DFT results

MgO (magnesium oxide) in Fm$\bar{3}$m, point defect $\mathrm{Re_{Mg}}$, Q = +1, spin-1 state, approximately tetragonal D$_{4h}$ symmetry by PBEsol on HSE06 geometries -> total spin population on the Mg atoms 0.05 electrons, total spin population on the O atoms 0.51 electrons, total spin population on the Re atoms 1.44 electrons
low quartz (silica), $\mathrm{Mg_{Si}}$–$\mathrm{Na_{i}}$ center, q = 0, S = 1/2, approximately C1 symmetry by hybrid DFT (HSE06) -> total spin population on the Mg atoms -0.01 electrons, total spin population on the Na atoms 0.00 electrons, total spin population on the O atoms 1.01 electrons, total spin population on the Si atoms 0.00 electrons